Computed values

MnRh2 (#12) by BEEF-vdW (remark: not the ground state) => density of states within about 0.2 eV of the Fermi level 1.299 states/eV per atom, spin polarisation near the Fermi level 40.90 %, largest spin moment on one atom 3.318 μB
Ba2SrSeO6 (#225) by r²SCAN => volume 14.8 Å³ per atom